At the r²SCAN+D3(BJ) level, CaCdAsCl (R-3m) (at the lattice parameters of CaZnAsCl) shows a lowest q = 0 optical phonon frequency ν<sub>opt</sub> (minus sign if imaginary) of 56.18 cm⁻¹.

At the r2SCAN level, PbSnSeTe (R3m) (remark: doubtful: the cell's symmetry or starting geometry may have kept it from a lower structure) shows a lowest q = 0 optical phonon frequency ν<sub>opt</sub> (minus sign if imaginary) of -33.04 cm⁻¹.

According to r2SCAN, vanadium germanide (VGe) (P2<sub>1</sub>3) has a lowest q = 0 optical phonon frequency ν<sub>opt</sub> (minus sign if imaginary) of 122.3 cm⁻¹.

According to r2SCAN, RhIn2 (Cmc21) (+3% uniaxial strain along [001]) has a lowest q = 0 optical phonon frequency ν<sub>opt</sub> (minus sign if imaginary) of 33.03 cm⁻¹.